TiN (space group Fm-3m, #225), interstitial S diffusion, at the energy minimum S displaces one N atom and sits on its lattice site by r2SCAN (remark: not checked against measurements; the small cell strains the interstitial, raising its energy; the small cell strains the saddle, raising its energy) -> Em (3D diffusion, without ZPE) 2.95 eV, migration energy for three-dimensional diffusion including zero-point energy 2.94 eV
Ru (space group P6_3/mmc, #194), interstitial F diffusion by PBEsol on rescaled r2SCAN geometries (remark: not checked against measurements; reaching this path from the most stable site may cost more) -> Em (3D diffusion, without ZPE) 0.89 eV, 3D diffusion barrier with r2SCAN zero-point correction 0.87 eV
TaN (space group P-62m, #189), interstitial F diffusion, F kicks out N and takes its lattice site en route by RPBE on rescaled r2SCAN geometries (remark: not checked against measurements; a lower path may have been missed) -> Em (3D diffusion, without ZPE) 4.07 eV, 3D diffusion barrier with r2SCAN zero-point correction 4.06 eV
Ti5Si3 (space group P6_3/mcm, #193), interstitial O diffusion by r2SCAN+rVV10 on rescaled r2SCAN geometries (remark: not checked against measurements) -> Em (3D diffusion, without ZPE) 4.87 eV, 3D diffusion barrier with r2SCAN zero-point correction 4.86 eV
RuAl (space group Pm-3m, #221), interstitial Ar diffusion by r2SCAN+rVV10 on rescaled r2SCAN geometries (remark: not checked against measurements; the small cell strains the interstitial, raising its energy; the small cell strains the saddle, raising its energy; the barrier differs much at the rougher settings that chose the path) -> Em (3D diffusion, without ZPE) 0.08 eV, 3D diffusion barrier with r2SCAN zero-point correction 0.07 eV
NiSi (space group Pnma), Cl migration by the interstitial mechanism, at rest Cl takes a site of Si and pushes that atom out by PBEsol on rescaled r2SCAN geometries (remark: not checked against measurements; the small cell strains the interstitial, raising its energy; the small cell strains the saddle, raising its energy; an unconverged hop may be higher; a lower path may have been missed; reaching this path from the most stable site may cost more) -> Em (3D diffusion, without ZPE) 1.44 eV, 3D diffusion barrier with r2SCAN zero-point correction 1.44 eV
TiAl3 (space group I4/mmm, #139), interstitial C diffusion by r2SCAN+rVV10 on rescaled r2SCAN geometries (remark: not checked against measurements) -> Em (3D diffusion, without ZPE) 2.33 eV, 3D diffusion barrier with r2SCAN zero-point correction 2.30 eV
Pt (space group Fm-3m), H migration by the interstitial mechanism by RPBE on rescaled r2SCAN geometries (remark: the same calculation in r2SCAN missed its lab check on activation energies; run without spin, though r2SCAN would give the crystal moments) -> Em (3D diffusion, without ZPE) 0.08 eV, 3D diffusion barrier with r2SCAN zero-point correction 0.07 eV
IrAl (space group Pm-3m, #221), interstitial O diffusion by r2SCAN (remark: not checked against measurements; the real crystal is probably full of vacancies, unlike this ideal one) -> Em (3D diffusion, without ZPE) 0.23 eV, migration energy for three-dimensional diffusion including zero-point energy 0.20 eV
Ni3Si (space group Pm-3m, #221), interstitial B diffusion by r2SCAN+rVV10 on rescaled r2SCAN geometries (remark: not checked against measurements) -> Em (3D diffusion, without ZPE) 1.52 eV, 3D diffusion barrier with r2SCAN zero-point correction 1.47 eV
IrSi (space group Pnma, #62), interstitial N diffusion by RPBE on rescaled r2SCAN geometries (remark: not checked against measurements; reaching this path from the most stable site may cost more) -> Em (3D diffusion, without ZPE) 1.41 eV, 3D diffusion barrier with r2SCAN zero-point correction 1.37 eV
Cu (space group Fm-3m, #225), interstitial Ar diffusion, at the energy minimum Ar displaces one Cu atom and sits on its lattice site by r2SCAN+rVV10 on rescaled r2SCAN geometries (remark: not checked against measurements; the small cell strains the interstitial, raising its energy; the small cell strains the saddle, raising its energy; reaching this path from the most stable site may cost more) -> Em (3D diffusion, without ZPE) 0.37 eV, 3D diffusion barrier with r2SCAN zero-point correction 0.38 eV
V (space group Im-3m, #229), interstitial H diffusion by PBEsol on rescaled r2SCAN geometries (remark: the same calculation in r2SCAN missed its lab check on activation energies; run without spin, though r2SCAN would give the crystal moments) -> Em (3D diffusion, without ZPE) 0.10 eV, 3D diffusion barrier with r2SCAN zero-point correction 0.04 eV
Ti2N (space group P4_2/mnm, #136), interstitial C diffusion, at the energy minimum C displaces one N atom and sits on its lattice site by r2SCAN (remark: not checked against measurements; the lowest interstitial has a host atom off its site, which may take a high barrier to reach; in the undisturbed crystal it would dissolve less, bind to vacancies much more strongly and perhaps move faster; reaching this path from the most stable site may cost more) -> Em (3D diffusion, without ZPE) 2.89 eV, migration energy for three-dimensional diffusion including zero-point energy 2.86 eV
W (space group Im-3m, #229), interstitial He diffusion by r2SCAN (remark: not checked against measurements) -> Em (3D diffusion, without ZPE) 0.08 eV, migration energy for three-dimensional diffusion including zero-point energy 0.07 eV
CoAl (space group Pm-3m, #221), interstitial O diffusion by r2SCAN (remark: not checked against measurements; run without spin, though r2SCAN would give the crystal moments; the barrier differs much at the rougher settings that chose the path) -> Em (3D diffusion, without ZPE) 0.45 eV, migration energy for three-dimensional diffusion including zero-point energy 0.44 eV
Co (space group Fm-3m, #225), interstitial O diffusion, FM spin configuration by PBEsol on rescaled RPBE geometries (remark: the same calculation in RPBE missed its lab check on diffusivities) -> Em (3D diffusion, without ZPE) 1.14 eV, Em for 3D diffusion (incl. RPBE ZPE) 1.13 eV
IrO2 (space group P4_2/mnm, #136), interstitial F diffusion by PBEsol on rescaled r2SCAN geometries (remark: not checked against measurements) -> Em (3D diffusion, without ZPE) 2.18 eV, 3D diffusion barrier with r2SCAN zero-point correction 2.17 eV
RuSi (space group Pm-3m), S migration by the interstitial mechanism by PBEsol on rescaled r2SCAN geometries (remark: not checked against measurements; the small cell strains the interstitial, raising its energy; the small cell strains the saddle, raising its energy) -> Em (3D diffusion, without ZPE) 1.02 eV, 3D diffusion barrier with r2SCAN zero-point correction 1.02 eV
Nb (space group Im-3m, #229), interstitial O diffusion by r2SCAN+rVV10 on rescaled r2SCAN geometries (remark: the same calculation in r2SCAN missed its lab check on diffusivities) -> Em (3D diffusion, without ZPE) 1.17 eV, 3D diffusion barrier with r2SCAN zero-point correction 1.15 eV
Ta2AlC (space group P6_3/mmc, #194), interstitial H diffusion by r2SCAN+rVV10 on rescaled r2SCAN geometries (remark: not checked against measurements) -> Em (3D diffusion, without ZPE) 2.61 eV, 3D diffusion barrier with r2SCAN zero-point correction 2.71 eV
ZrN (space group Fm-3m), Cl migration by the interstitial mechanism, at rest Cl takes a site of N and pushes that atom out by r2SCAN+rVV10 on rescaled r2SCAN geometries (remark: not checked against measurements; the small cell strains the interstitial, raising its energy; the small cell strains the saddle, raising its energy) -> Em (3D diffusion, without ZPE) 2.25 eV, 3D diffusion barrier with r2SCAN zero-point correction 2.24 eV
Al3Sc (space group Pm-3m), P migration by the interstitial mechanism by r2SCAN (remark: not checked against measurements) -> Em (3D diffusion, without ZPE) 1.87 eV, migration energy for three-dimensional diffusion including zero-point energy 1.87 eV
Ti (space group P6_3/mmc, #194), interstitial N diffusion by RPBE on rescaled r2SCAN geometries (remark: the same calculation in r2SCAN missed its lab check on diffusivities) -> Em (3D diffusion, without ZPE) 2.33 eV, 3D diffusion barrier with r2SCAN zero-point correction 2.28 eV